DFT results

KBa₃O₂ (space group Pmmn) by r2SCAN => mean atomic volume 47.2 A^3/atom
CaNd3Sc4Te8 (space group R3m) by r2SCAN => E_form -1.44 eV per atom
Mg₄SiS₆ (space group Cc) by HSE06 => computed E_gap 3.81 eV
CdI2-type germanium disulphide by vdW-DF-cx => density ρ 3.88 g/cm³, energy above the lowest-energy combination of other phases 60 meV/atom [measured: GeS2 (orthorhombic, Fdd2): density 3.01 g/cm³ (298 K)]
ZnGaBO₄ (space group R3) by r2SCAN => magnetization M 0.00 μB per atom
Nb₆V₃O₁₁ (space group P-3m1) by r²SCAN+U => density ρ 5.95 g/cm³, energy above the lowest-energy combination of other phases 183 meV/atom, density of states at the Fermi energy 0.16 per eV per atom
MgMoB₄ (space group P6/mmm), spin-orbit: if heavy by isotropic Eliashberg theory in r²SCAN => superconducting transition temperature from isotropic Eliashberg theory 0.2 K
Rb₂GaAlSn₄ (space group P2₁) by HSE06 => computed E_gap 0.79 eV
Zr₂N₂S (space group P-3m1) by r²SCAN+rVV10 => magnetization M 0.00 μB per atom
Sr4GeSiB4O14 (space group P1) by r2SCAN (remark: without LO-TO splitting) => highest Γ-point phonon frequency 1409 1/cm
AlV2O4 (space group I41/amd) by r²SCAN+U => magnetization M 0.00 μB per atom
AgMnF₆ (space group P-1) by r²SCAN+U => E_form -2.08 eV per atom